Q: What does GGA-PBEsol give for a pseudomorphic Ir film on Au(111) (remark: the same calculation in r2SCAN+rVV10 missed its lab check on wetting)?
A: The differential formation energy per atom of monolayer 1, unstrained bulk metal reference (wetting if negative) is 1.54 eV, the incremental formation energy per atom of layer 2 vs. unstrained bulk metal is 0.06 eV, the incremental formation energy per atom of layer 3 vs. unstrained bulk metal is 0.17 eV, the first-monolayer wetting energy per unit area relative to the bulk metal (negative = wetting) is 3.42 J/m^2, the adsorption energy per atom of the first monolayer, free-atom reference (positive = exothermic) is 6.83 eV and the overlayer-to-subsurface energy difference per atom, E_sub − E_surf, for the first ML capped by one substrate layer is -0.50 eV.